Simulation summary

Crystal & Space group & Case & Functional & Remark & Defect formation energy [eV] \\
\hline
Pt3AuZn2 & P4/mmm & neutral platinum-site vacancy (V_{Pt}) (next to 4 Au, 4 Pt and 4 Zn), 24-atom cell, from the pure elements & SevenNet-0 (machine-learned potential) & - & 0.9 \\
potassium manganese chloride & P21/m & neutral potassium-site vacancy (V_{K}), 30-atom cell, from the pure elements & HSE & not the ground state; doubtful: it includes the strain energy of another functional's geometry & 5.2 \\
HgZn2SSe2 & P3m1 & neutral antisite sulfur on the selenium sublattice (S_{Se}) (next to 1 Hg and 3 Zn), 24-atom cell, from the pure elements & PET-MAD-S 1.6 (machine-learned potential) & - & -0.1 \\
Ti2Pd5 & P-1 & neutral titanium-site vacancy (V_{Ti}), 28-atom cell, Pd-rich & r2SCAN+D3(BJ) & doubtful: it includes the strain energy of another functional's geometry & 1.0 \\
TiPdZn2 & F-43m & neutral titanium-site vacancy (V_{Ti}), 32-atom cell, from the pure elements & GGA-PBEsol & - & 1.0 \\
HfZrS2Se2 & P21/m & neutral antisite selenium on the hafnium sublattice (Se_{Hf}), 24-atom cell, from the pure elements & LAK & doubtful: it includes the strain energy of another functional's geometry & 6.2 \\
TaNi4P2 & P42/mnm & neutral nickel-site vacancy (V_{Ni}), 28-atom cell, from the pure elements & SevenNet-0 (machine-learned potential) & - & 0.3 \\
In3GaAs4 & P-4m2 & neutral As vacancy (site 4 of 5), 32-atom cell, from the pure elements & PET-OMat-S (machine-learned potential) & - & 1.9 \\